DFT (PBEsol) gives Sc3In2Al3N8 (C2/m) (C2/m order with 33% unlike pairs) an atomic volume of 10.6 Å³ per atom.
DFT (PBEsol) predicts that BaSrTi2O6 (R3m) (+0.75% biaxial strain in the (0001) plane) has an atomic volume of 12.5 Å³ per atom.
DFT (PBEsol) predicts that Al2PAs (P3m1) (-4.5% biaxial strain in the (11-20) plane, other dimensions held) has a lowest ω_opt(Γ) (< 0 if imaginary) of 39.76 1/cm, a mean electronic dielectric constant ε∞ of 8.914 and a directionally averaged long-wavelength refractive index of 2.986.
DFT (PBE) gives L10 NiFe (pressurized to 10 GPa) a N(E) within ~0.2 eV of EF of 0.624 states/eV per atom, an average vF of 4.678 10⁵ m/s and a largest local spin magnetic moment μ_spin of 2.554 μ_B. When Fe0.5Ni0.5 (alloy, Fm-3m) at ambient pressure is measured, the ordered moment is 2.54 μB (single crystal, for Fe, 300 K, disordered, neutron scattering).
DFT (PBEsol) predicts that trigonal MgCdNF (P3m1) (pressurized to 3 GPa) has an atomic volume of 14.8 Å³ per atom.
DFT (PBEsol) gives rhombohedral AlGaO₃ (R3c) an effective mass of electrons of 0.33 mₑ.
DFT (PBE) gives orthorhombic W₂MoO₉ (Cmmm) (under biaxial strain of -0.5% in the (001) plane) a lattice parameter a of 7.422 angstrom, a lattice parameter b of 12.83 angstrom, a lattice constant c of 3.832 angstrom, a density of 5.532 g/cm³, a mean distance to the closest neighbouring atom of 1.910 angstrom and a shortest Mo–X distance (X in the first shell) of 1.904 angstrom.
MACE-MPA-0+D3(BJ) (machine-learned potential) gives Hg5Se2Te3 (Cm) an atomic volume of 33.1 Å³ per atom.
r²SCAN+rVV10 predicts that Heusler TiRu2Al (Fm-3m) has an elastic tensor component C44 of 102.0 GPa, a νH of 0.306, a vL (polycrystal) of 6.659 km/s, a polycrystalline shear wave velocity of 3.521 km/s and a θD from elastic constants of 488.4 K.
PET-OMAD-S (machine-learned potential) gives monoclinic Ta₃NbC₄ (C2/m) (under biaxial strain of +1% in the (001) plane) a strain energy of 3.578 meV atom⁻¹ and a mean in-plane stress (negative in compression) of 5.210 GPa.
r2SCAN meta-GGA predicts that tetragonal Ba₂FeNbO₆ (barium ferroniobate) (P4/mmm) (remark: not the ground state; doubtful: it includes the strain energy of another functional's geometry) has a formation energy per atom of -2.82 eV atom⁻¹.
DFT (PBEsol) predicts that AgHF2 (R-3m) (on the lattice of NaHF2) (remark: without LO-TO splitting) has a highest optical phonon frequency at Γ of 1940 1/cm.
PET-MAD-S 1.6 (machine-learned potential) predicts that SiGe (R-3m) has an atomic volume of 21.4 Å³ per atom.
DFT-LDA gives a two-dimensional (2D) nanosheet of TiSnSe₄ (biaxial in-plane strain ε = -0.75%) a workfunction of 5.71 eV.
PET-OMat-S (machine-learned potential) gives cubic AgSn₂ (Fm3̄m) (in the unit cell of IrSn₂) (remark: without LO-TO splitting) a highest optical phonon frequency at Γ of 156 1/cm.
r2SCAN meta-GGA predicts that monoclinic CoPt₂NiSi₄ (Pm) has an atomic volume of 13.4 Å³ per atom.
DFT (PBEsol) predicts that Ca2MoFeSi2 (P-4m2) has a net spin moment of 0.38 μB per atom.
r2SCAN meta-GGA predicts that orthorhombic In₄P₃Sb (Amm2) has a B0 of 60 GPa.
GW (G0W0@PBE) gives hexagonal KI (potassium iodide) (P6₃/mmc) a calculated minimum direct band gap of 5.837 eV. Experimentally, KI (Fm-3m) has a band gap of 6.3 eV.
SevenNet-l3i5 (machine-learned potential) predicts that cubic Be₂Cr (Fd3̄m) (pressurized to 9 GPa) has a Voigt–Reuss–Hill shear modulus of 51.12 GPa, a VRH-averaged elastic modulus E of 144.1 GPa, an elastic tensor component C11 of 425.6 GPa, an elastic tensor component C12 of 184.6 GPa and an elastic tensor component C44 of 26.29 GPa.
DFT (PBEsol) gives rhombohedral TaNbC₂ (R3̄m) (pressurized to 3 GPa) a volume strain εV of -0.881 %.
DFT (PBEsol) gives tetragonal YbPd₂Pb₂ (I4/mmm) a N(E) within ~0.2 eV of EF of 0.440 states/eV per atom.
DFT (PBE) predicts that Pb2RuNbO6 (P4/mmm) (on the lattice of Ba2RuNbO6) (remark: doubtful) has a spin polarization near EF of -54.60 %.
DFT (PBE) predicts that Fe3NiAsP (Pmc21) has a lattice parameter a of 3.558 angstrom, a lattice parameter b of 6.746 angstrom and a lattice constant c of 5.919 angstrom.